Computed values

Compound & Symmetry & System & Functional & Theoretical smallest direct gap [eV] \\
\hline
InCd$_2$AgS$_4$ & No. 121 & under 1.5 GPa & evGW0@PBEsol & 1.621 \\
ordered Hg$_{0.2}$Zn$_{0.8}$Te & No. 119 & under 8 GPa & TM & 1.510 \\
Mo3S3Se2Te & Cm & -1.5% biaxial strain in the (001) plane & SCAN0 & 2.706 \\
CdBe7S5Se3 & P3m1 & +1% biaxial strain in the (0001) plane & HSE & 3.124 \\